Simulation summary

r2SCAN+rVV10 run on SrTiO3–SrHfO3 perovskite superlattice with (111) orientation, period of 2 + 2 cation planes, relaxed to zero stress (remark: not checked against measurements) finished: relative energy ΔE referenced to 0.5 perovskite SrTiO3 and 0.5 perovskite SrHfO3 = 79.3 meV per formula unit